Calculated properties

compound; space group; theory; K0 [GPa]
Hg6S5Se; Pmm2; PET-MAD-S 1.6 (machine-learned potential); 52
ordered K0.5Na0.5AuTe; P-3m1; PBEsol; 34